[derived from perturbation theory for the dielectric response (r2SCAN)] HgTlF2 (C2/m): largest minus intermediate principal index of refraction = 0.245
[derived from perturbation theory for the dielectric response (r2SCAN)] iridium triiodide (IrI3) (C2/m): largest minus intermediate principal index of refraction = 0.001